free-standing (100) slab of tetragonal (P42/nmc) HfO2 with 8 cation layers, 3 adsorbed NH3 per face per 37 Å² surface unit cell, indices based on a 3.6 × 3.6 × 5.2 Å unit cell
functional: r2SCAN+rVV10
remark: not checked against measurements; some molecules are loosely bound and turn easily; sensitive to the arrangement of H
mean QTAIM charge of the cations in cation plane 1 from the surface with the higher vacuum level: 2.63 e
mean QTAIM charge of the cations in cation plane 2 from the surface with the higher vacuum level: 2.67 e
mean QTAIM charge of the cations in cation plane 3 from the surface with the higher vacuum level: 2.67 e
mean QTAIM charge of the cations in cation plane 4 from the surface with the higher vacuum level: 2.68 e
mean QTAIM charge of the cations in cation plane 5 from the surface with the higher vacuum level: 2.68 e
mean QTAIM charge of the cations in cation plane 6 from the surface with the higher vacuum level: 2.67 e

slab model of the orthorhombic Pca21 ZrO2 (011) surface (free-standing, 12 cation layers), P along [001], double-sided H2O adsorption (3 per face) with 1 H⁺ removed at P+ and re-adsorbed at P−, all per 38 Å² cell
functional: r2SCAN+rVV10
remark: not checked against measurements
mean Bader charge of the cations in cation layer 1 from the face the polarization points toward: 2.68 e
mean Bader charge of the cations in cation layer 2 from the face the polarization points toward: 2.69 e
mean Bader charge of the cations in cation layer 3 from the face the polarization points toward: 2.68 e
mean Bader charge of the cations in cation layer 4 from the face the polarization points toward: 2.68 e
mean Bader charge of the cations in cation layer 5 from the face the polarization points toward: 2.68 e
mean Bader charge of the cations in cation layer 6 from the face the polarization points toward: 2.68 e